According to HSE12, In4Al4Se7S in Pm (remark: doubtful: it includes the strain energy of another functional's geometry) has a mixing energy relative to InAlS2 and InAlSe2 in the Pnma structure of -1.603 meV/atom.